Calculated properties

| compound | symmetry | system | theory | energy width of the frontier d-orbital band [eV] | dominant hopping parameter t for the frontier d bands [eV] | electronic dimensionality from the connectivity of the dominant hopping integrals | energy spread of the frontier d-orbital levels [eV] |
|---|---|---|---|---|---|---|---|
| Cu2ZnO3 | I-4m2 | bands: r2scan | r2SCAN meta-GGA | 1.56 | 0.162 | 2 | 0.00 |
| TcO3·H2O | Cm | bands: r2scan | r2SCAN meta-GGA | 4.27 | 0.469 | 2 | 0.16 |
| VMoO5 | P4/nmm | - | DFT (PBEsol) | 1.47 | 0.179 | 2 | 0.00 |
| Cu2BeO3 | I-4m2 | - | DFT (PBEsol) | 1.47 | 0.156 | 2 | 0.00 |
| Na2V4O9 | P4/n | bands: r2scan | r2SCAN meta-GGA | 1.14 | 0.209 | 2 | 0.00 |